Computed values

transition-state theory on HSE06-D3(BJ)//r²SCAN+rVV10 run on α-cristobalite SiO2(101) terminated by 4.9 non-geminal single silanol groups per nm², reaction O-Ni(C5H5)* + NH3 → O-Ni(NH2)* + CpH (co-reactant's ligand exchange; following O-H* + NiCp2 → O-Ni(C5H5)* + CpH; the grafted Ni is bonded to one O of the surface), slab model with a 1.63 nm² lateral cell (remark: r2SCAN+rVV10 missed its lab check on barriers; the products lie above the transition state) finished: decadic logarithm of the rate per available site in 1/s, from the gas phase over the barrier, at 1 Torr and 200 °C = -9.3, decadic logarithm of the rate per available site in 1/s, from the gas phase over the barrier, at 1 Torr and 300 °C = -7.3, decadic logarithm of the rate per available site in 1/s, from the gas phase over the barrier, at 1 Torr and 400 °C = -5.9, log k (base 10, s⁻¹) referenced to the adsorbed state, T = 100 °C = -14.0, log k (base 10, s⁻¹) referenced to the adsorbed state, T = 200 °C = -8.4, log k (base 10, s⁻¹) referenced to the adsorbed state, T = 300 °C = -4.7
PBEsol run on wurtzite zinc(II) oxide [No. 186], Pd_Zn, charge state +1, 3 unpaired electrons finished: Pd-O bond length (4 nearest O atoms) = 2.06 Å, Pd–O bond-stretching stiffness for each of the 4 O atoms closest to Pd = 6.8 eV/Å²
RPBE on r²SCAN geometries run on copper dialuminide (CuAl2) [No. 140], Sb_Cu (remark: not checked against measurements) finished: solution energy of Sb relative to bulk Sb and bulk Cu = 2.09 eV
DD-PBE0 on HSE06 geometries run on diamond-cubic Ge [Fd-3m], Ga on Ge's site next to a vacancy of Ge, at the measured lattice, charge 0, spin 1/2, about Cs symmetry, nucleus: Ge with 4 Ge at 2.45 to 2.46 Å, 4.15 Å from the atom with the most spin, mean of 2 alike (remark: sensitive to the k-mesh; rough, as it's sensitive to the k-mesh; the isotropic part lacks core polarization) finished: isotropic ⁷³Ge hyperfine constant = -12.3 MHz, ⁷³Ge axial hyperfine parameter b (defined by A∥ = a + 2b) = -1.62 MHz
HSE06 ΔSCF run on a-Al2O3 on a-InGaZn4O7, O atom (bonded to 1 O at 1.45 Å and 2 Al at 1.93 to 1.99 Å; 2.8 Å from the defect's centre; 2.2 Å into the amorphous Al2O3 from the interface) at interstitial O (charge 0; 1.4 Å into the amorphous Al2O3 from the interface) in a stack (remark: atoms' shifts narrowly missed their lab check; one small model of the interface; includes a wider rearrangement of the stack; atoms move off their sites) finished: ΔEB(O 1s) relative to the same atom in the defect-free system = 2.57 eV
ωB97M-V/C-PCM//B3LYP-D4 run on the aqueous cleavage of the Si-O bond of SiF3-OSi(OH)3 (a cluster model of SiO2) by OH⁻, 6 further explicit waters, etchant at 1 mol/L, associative path (remark: this method missed its lab check; no saddle was found, so a constrained structure stands in for it; in ωB97M-V/SMD it lies below a neighboring minimum, so is no barrier from that side) finished: free energy of the sixth transition state (Si-O bond breaking) relative to the isolated reactants at 25 °C = -44.7 kJ/mol
r²SCAN+rVV10 run on SiMe3(NMe2) adsorbed on bare anatase TiO2(001), molecular adsorption, coverage 0.78 nm⁻² (remark: the clean slab may have lower forms; the real surface's reconstruction is left out) finished: Bader net charge on the adsorbed molecule or its fragments = 0.16 e, vacuum energy level shift on adsorption = -1.04 eV
PBE0-D3(BJ) on r²SCAN+rVV10 geometries run on amorphous Hf2Si2O5N2, reaction Si-N + H2 → Si-H + H-N of one molecule with one Si-N bond, at one 1.68 Å bond picked for a low transition state, with the attacked Si bonded to 2 O and 2 N, and the leaving N to 2 Si and 1 Hf at angles of 121° and 128° to the bond (remark: not checked against measurements; a learned potential made the glass; the search is unsure in glasses with a metal) finished: E(pre-reaction complex) − E(empty glass) − E(free molecule) = 0.16 eV
rev-vdW-DF2 run on clean Ni(111), ordered monolayer of the phosphonic acid C11H25O3P (R-PO(OH)2 → RPO3H* + ½ H2, R = undecyl) (remark: this kind of calculation missed its lab check) finished: molecular areal density of lowest energy per molecule (candidates 3.21, 3.85 and 4.81) = 4.81 molecules/nm²
HISS run on indium vacancy near the interface between Al2O3 and As-terminated In0.5Ga0.5As(001), 2.3 Å into In0.5Ga0.5As from interface 2, lower As-terminated (001) In0.5Ga0.5As against Al2O3, site bonded to 4 As (remark: one site in one model; one charge is only metastable; the defect moves or rebonds away from this site; includes a wider rearrangement of the stack; the same calculation in HSE06 missed its lab check) finished: ε(+1/-2) − E_VBM, In0.5Ga0.5As = 0.85 eV
r²SCAN+rVV10//rev-vdW-DF2 run on Al(CH3)2/Al-terminated RuAl(100) with an F precoverage of 14.9 nm⁻², slab area 1.07 × 10⁻¹⁴ cm² per cell (remark: the same calculation in rev-vdW-DF2 missed its lab check on clean surfaces; the surface itself rearranges; it binds differently on the clean surface) finished: shift in adsorption energy vs. the clean surface (positive if weaker) = -1.95 eV
HSE06 run on monoclinic hafnium dioxide, C_O-Y_Hf complex, most favourable atomic arrangement for each defect charge (remark: not checked against measurements) finished: (3+/2+) charge transition level above the VBM = 2.63 eV, pressure coefficient of the energy separation from the VBM up to the (+3/+2) level = -24 meV/GPa, d[EC − ε(+3/+2)]/dP = 24 meV/GPa
PBEsol with a finer k-mesh on r²SCAN+rVV10 geometries run on a shorted capacitor of wurtzite Al0.86B0.14N (0001) between Nb-ended NbN(111) electrodes, 8 cation planes thick, ordered alloy with zigzag chains of the rarer cation, rock-salt NbN strained to fit the film, single domain (remark: the same calculation in HSE06 missed its lab check; an electrode reconstructed; an interface reacted) finished: n-type Schottky barrier with polarisation pointing away from the interface = 1.67 eV, φBn at the interface where P points from the film into the electrode = 2.07 eV, p-type SBH (polarization away from the interface) = 2.76 eV, p-type Schottky barrier with polarisation pointing towards the interface = 2.36 eV
LDA run on charge-compensated Tm-doped tetragonal Hf0.5Zr0.5O2 (P42/nmc) with Tm on 6.25% of cation sites and vacancies on 1.56% of O sites, stress-free, Hf15Zr15Tm2O63 SQS supercell, one configuration (remark: the same calculation in r2SCAN+rVV10 missed its lab check) finished: energy difference from the polar Pca2_1 phase, E − E(Pca2_1) = 3.5 meV per formula unit
PBEsol run on tetragonal (P42/nmc) ZrO2 with La on 9.38% of the cation sites and V on 9.38% of the cation sites, stress-free, one quasi-random Zr26La3V3O64 cell (remark: not checked against measurements; the tetragonal cell is distorted, and is tetragonal only on average) finished: average high-frequency dielectric constant ε∞ = 5.66
HSE06 ΔSCF on r²SCAN+rVV10 geometries run on bare α-Al2O3(0001), Br atom (bonded to Br) of intact adsorbed Br2, coverage 0.73 per nm² (remark: not checked against measurements; less sure, as electrons probably drifted into a level that the hole pulls down; a charge-transfer final state, so the main line may lie higher) finished: ΔBE(Br 3d5/2) vs. Br bonded to Br in Br2(g) = -2.44 eV
TASK run on Si-site C complexed with F in the vicinity of the interface between SiO2 and basal-plane 4H-SiC, 5.8 Å inside 4H-SiC from interface 1, SiO2/4H-SiC on the (0001) Si face (remark: one site in one model; a metastable level in HSE06; the same calculation in HSE06 missed its lab check) finished: (+1/0) charge transition level above the VBM of 4H-SiC = 1.72 eV, (0/-1) charge transition level above the VBM of 4H-SiC = 1.29 eV
transition-state theory with Eckart tunneling on ωB97M-V//ωB97X-D3(BJ) run on the gas-phase ligand exchange TaH2(CH3O)3 + AlH3 → TaH3(CH3O)2 + AlH2(CH3O) (remark: not checked against measurements; in ωB97M-V at 300 °C it's limited by collisions, so only an upper bound; overstated, as the saddle lies below the reactants; the pair may be trapped as a complex) finished: log10 of the ratio of reaction rate to collision rate at 100 °C in the high-pressure limit = 0.0, log10 of the ratio of reaction rate to collision rate at 200 °C in the high-pressure limit = 0.0, log10 of the ratio of reaction rate to collision rate at 300 °C in the high-pressure limit = 0.0, log10 of the ratio of reaction rate to collision rate at 400 °C in the high-pressure limit = 0.0
harmonic transition-state theory on rev-vdW-DF2 run on Si2H6* dissociation to 2 SiH3* on NiSi(111) (mixed Ni/Si termination) with a CO coverage of 8.6 nm⁻², slab area 1.16 × 10⁻¹⁴ cm² per cell (remark: this method missed its lab check on clean surfaces' barriers; the saddle has no imaginary mode on a rigid slab; the surface itself rearranges; the layer rearranges into a higher form than its reference, and a lower one may exist; DFT didn't follow the whole path) finished: log10 of the unblocked reaction probability per gas-surface encounter at 300 °C (no blocking by the layer) = -20.0
LC-ωPBE-D3(BJ)/SMD//B3LYP-D4 run on aqueous-phase reaction of F⁻ with Si(SiH3)F2-SiH3 (Si cluster model) that breaks the Si-Si bond, 2 added explicit waters, c(etchant) = 1 mol/L, associative path instead of the lowest path located (remark: this method missed its lab check; rough, as a constrained structure stands in for a saddle) finished: ΔG‡(25 °C, largest rise from reactants or any earlier minimum) = 79.0 kJ/mol
r²SCAN+rVV10 run on monoclinic (P21/c) Hf0.5Zr0.5O2 with Si on 6.25% of the cation sites and Ce on 6.25% of the cation sites, stress-free, one quasi-random Hf14Zr14Si2Ce2O64 cell (remark: the monoclinic phase is strongly distorted) finished: ⟨ε^S⟩, static relative permittivity = 19.1, lowest eigenvalue of the clamped static dielectric tensor = 16.5, intermediate principal value of the clamped static dielectric tensor = 19.0, highest principal component of the static clamped-strain permittivity = 21.8
PBEsol on r²SCAN geometries run on Ni2Al3 [P-3m1], dissolved Rh, rich limits set by the pure elements or spontaneous vacancies, ignoring other compounds (remark: the same calculation in r2SCAN missed its lab check; this route is in doubt) finished: equilibrium activation energy Q for diffusion via Al vacancies in the Ni-rich limit, measured from its lowest-energy site = 3.62 eV, Q (V_Al mechanism, equilibrium, Al-rich, from the most stable site) = 7.24 eV
r²SCAN with HSE06 band edges run on cubic boron arsenide [No. 216], Mn_B (remark: this method missed its lab check on levels) finished: E_ZPL (hole capture, initial charge -1) = 0.96 eV, lattice relaxation energy for hole capture by the -1 charge state = 0.10 eV, mean phonon energy of the q → q + 1 hole-capture transition with q = -1 = 67 meV, lower limit of the Huang-Rhys parameter for hole capture at q = -1 = 1.5, classical NMP hole-capture barrier (initial charge state -1) = 1.85 eV, spectral width of the emission at T = 300 K (h⁺ capture, initial q = -1) = 0.21 eV
ωB97X-D3(BJ) run on intermediate of the gas-phase ligand exchange Rh(Me-amd)(CO)2 + SiH3N(CH3)2 → Rh(N(CH3)2)(CO)2 + SiH3N(C(CH3)(NCH3))(CH3), singlet, with both the old and the new bonds; Me-amd: N,N'-dimethylacetamidinate finished: molar entropy at 298 K and 1 bar referenced to the isolated reactants = -232.2 J/(mol K), net Hirshfeld charge on the first reactant moiety = 0.22 e
HSE06 (relaxed in HSE06) run on O interstitial in amorphous In-Zn-O (In:Zn = 2:1), at a site where it rests at charge 0 as a peroxide ion, with O bonded to In at 2.16 Å, In at 2.36 Å, In at 2.43 Å, In at 2.57 Å, and O bonded to In at 2.20 Å, In at 2.31 Å, Fermi level at the conduction band minimum, against ½O2 (remark: a learned potential made the glass; not checked against measurements, and a related check on crystals missed; one site in one model; includes a lasting rearrangement of the glass) finished: formation energy of the defect in the 0 charge state = 0.92 eV
DD-PBE0 on HSE06 geometries run on rock-salt magnesia, Ga_Mg-H_i complex, charge +1, spin 1/2, about C4v symmetry, nucleus: O with 1 Ga at 1.85 Å and 5 Mg at 2.11 to 2.17 Å, 3.55 Å from the atom with the most spin (remark: this charge is never the stable one) finished: ¹⁷O hyperfine coupling (Axx + Ayy + Azz)/3 = -4.67 MHz, anisotropic ¹⁷O hyperfine coupling constant b (A∥ = a + 2b) = -1.28 MHz, ¹⁷O quadrupolar coupling constant CQ = -2.91 MHz, net spin within the atom's Voronoi cell = 0.004 electrons
r²SCAN+rVV10//rev-vdW-DF2 run on reaction Hf(CH3O)(MeCp)2(CH3)(NH2)* → Hf(CH3O)(MeCp)2(CH3)* + NH2* on Hf/N-terminated HfN(100) (remark: this method puts whole depositions too far uphill) finished: reaction energy relative to isolated adsorbed species, without coadsorbate interactions = -0.53 eV
r2SCAN run on amorphous InGaO_x (In/Ga = 3/1), O atom (bonded to 3 In at 2.08 to 2.12 Å), no defects, quench #5 (remark: such values missed their lab check; a learned potential made the glass) finished: ¹⁷O quadrupole coupling constant (C_Q) = 4.00 MHz, EFG asymmetry parameter η = 0.06
HSE06 run on wurtzite aluminum nitride [No. 186], Ge_Al-Zr_Al complex, charge -1, spin 1/2, about Cs symmetry, nucleus: N with 3 Al at 1.86 to 1.90 Å and 1 Ge at 2.00 Å, 2.95 Å from the atom with the most spin finished: p contribution to the site's PAW-sphere spin magnetisation = 0.011 electrons
PW6B95-D3(BJ)//ωB97X-D3(BJ) run on encounter complex for gas-phase conversion of MoF5 and SiH2I2 into MoF4I and SiH2FI by ligand exchange, S = 1/2 (remark: not checked against measurements) finished: H(298 K) − ΣH(free reactants, 298 K) = -35.9 kJ/mol
HISS run on vacant Si site near the boundary between HfO2 and a Si(001) substrate, in Si, d = 1.7 Å from interface 1 (top Si(001) face/HfO2), site CN = 4 (Si) (remark: one site in one model; the defect moves or rebonds away from this site; includes a wider rearrangement of the stack; not converged with the cell's size; the same calculation in HSE06 missed its lab check) finished: effective correlation energy U (negative for negative-U behavior), charge state +1 = 0.17 eV, effective correlation energy U (negative for negative-U behavior), charge state 0 = 1.60 eV
PBEsol on rescaled r²SCAN geometries run on one additional S atom incorporated in an amorphous Ta4N5 matrix, single cell, highest barrier point of the minimum-energy percolating path, neighbor list N 1.60, Ta 2.45, 2.47, 2.66, 2.92, 3.12 Å, no zero-point correction (remark: not checked against measurements; for H in metallic glasses such barriers are mostly above the measured ones; a learned potential made the glass) finished: activation energy for permeation per atom relative to triplet S2 gas = 2.26 eV